{"formula": "homogeneous gas reaction Nb(CH3)3Cl2 + CH3 → Nb(CH2)(CH3)2Cl2 + CH4 (abstraction route)", "xc": "ωB97X-D3(BJ)", "remark": "a species has a lower, rearranged form", "Hirshfeld charge on the Nb in the first product [e]": 0.76}